According to DFT-r2SCAN, Ti3Fe4Ga in P4/mmm has an atomic volume of 12.4 Å3/atom.

At the PET-MAD-S 1.6 (machine-learned potential) level, RhSbS in Pmn2_1 shows an atomic volume of 19.3 Å3/atom.

At the DFT-r2SCAN level, VW3 in Immm (-0.8% biaxial strain in the (010) plane) shows an atomic volume of 15.1 Å3/atom.

At the DFT-HSE06 level, Gd3S2F4 in I4/mmm (+1.5% uniaxial strain along [001]) shows an atomic volume of 16.8 Å3/atom.